DFT results

formula & symmetry & case & functional & result \\
\hline
Cd$_{2}$GeI$_{6}$ & R-3m & - & Boltzmann equation in r2SCAN+rVV10 & average phonon linewidth-to-frequency ratio at 300 K from the Boltzmann transport equation with r2SCAN 10.20 % \\
Y$_{3}$GaTe$_{2}$ (yttrium gallium telluride) & C2/m & temperature: 300, grain: 20 & Boltzmann equation in r2SCAN & average phonon linewidth-to-frequency ratio at 300 K from the Boltzmann transport equation with r2SCAN 0.61 %; ratio of coherence conductivity κ$_{c}$ to total lattice thermal conductivity κ$_{L}$ at 300 K (BTE with the r2SCAN functional) 3.93 % \\
Ag$_{2}$CdSiSe$_{3}$S & Cm & - & Boltzmann equation in r2SCAN & average phonon linewidth-to-frequency ratio at 300 K from the Boltzmann transport equation with r2SCAN 8.39 % \\
Na$_{2}$TiGeO$_{5}$ & P4/nmm & - & Boltzmann equation in r2SCAN & average phonon linewidth-to-frequency ratio at 300 K from the Boltzmann transport equation with r2SCAN 12.41 % \\
CaSnSe$_{2}$ (calcium tin selenide) & P4/mmm & - & Boltzmann equation in r2SCAN+rVV10 & average phonon linewidth-to-frequency ratio at 300 K from the Boltzmann transport equation with r2SCAN 11.70 % \\
SnV$_{2}$O$_{6}$ (tin vanadium oxide) & P4$_{2}$/mnm & temperature: 300, grain: 20 & Boltzmann equation in r2SCAN & average phonon linewidth-to-frequency ratio at 300 K from the Boltzmann transport equation with r2SCAN 3.45 %; ratio of coherence conductivity κ$_{c}$ to total lattice thermal conductivity κ$_{L}$ at 300 K (BTE with the r2SCAN functional) 12.55 % \\
Y$_{4}$NiMnCr$_{2}$O$_{12}$ & P-1 & temperature: 300 & Boltzmann equation in r2SCAN & average phonon linewidth-to-frequency ratio at 300 K from the Boltzmann transport equation with r2SCAN 1.50 %; ratio of coherence conductivity κ$_{c}$ to total lattice thermal conductivity κ$_{L}$ at 300 K (BTE with the r2SCAN functional) 5.31 % \\
gadolinium scandium oxide & P6$_{3}$cm & temperature: 300, grain: 20 & Boltzmann equation in r2SCAN & average phonon linewidth-to-frequency ratio at 300 K from the Boltzmann transport equation with r2SCAN 1.61 %; ratio of coherence conductivity κ$_{c}$ to total lattice thermal conductivity κ$_{L}$ at 300 K (BTE with the r2SCAN functional) 5.74 % \\